Simulation summary

crystal; case; theory; remark; isotropic static electronic polarizability [Å³]
gaseous SnCl3(dmae); name: trichloro(2-dimethylaminoethoxo)tin; ωB97M-V without VV10//ωB97X-D3(BJ); not checked against measurements; 20.4